First-principles data

crystal, theory, formation energy with respect to the binary compounds [meV atom⁻¹]
"Al2Ga2As3Sb (1.12 µm, 1e15 cm⁻³ doping)", PBEsol, 46.5